Calculated properties

With r2SCAN+U, we obtain for Li3Ni2SbO6 (space group Fddd, no. 70) a bulk modulus of 126 GPa.